crystal & space group & case & theory & remark & surface formation energy [J/m^2] \\
\hline
ScWC2 & Pnma & (102) surface & r2SCAN & - & 1.99 \\
half-Heusler MnPtSb & - & (110) face & r2SCAN & - & 1.12 \\
SrLa₂Ga₂O₇ & No. 139 & (001) face & r2SCAN & - & 1.10 \\
Hf₃Pt₂CuIn₂Sb & No. 119 & (101) face & r2SCAN & may be polar & 1.81 \\
Ta₂CS & No. 194 & (0001) face & r2SCAN & - & 0.70 \\
Zr₂W₃Re & No. 194 & (101̄0) face & r2SCAN & - & 2.96 \\
Ta₈Nb₈InSe₆S & No. 25 & (001) face & r²SCAN+rVV10 & - & 0.38 \\
MgZrRh2 & P63/mmc & (10-13) surface & r2SCAN & perhaps lowered by a distortion & 1.58 \\